Computed values

compound	symmetry	functional	result
monoclinic Rb2LaBiSe4	P2/m, #10	r2SCAN	cell volume per atom 33.3 Å³ per atom
monoclinic Pb2MgSn3Se6	C2/m, #12	r2SCAN	theoretical density 6.396 g/cm^3; average distance from each atom to its closest neighbor 2.842 Å; lattice parameter a 18.59 Å; lattice constant b 4.254 Å; c lattice constant 8.544 Å; conventional unit cell angle β 102.9 degrees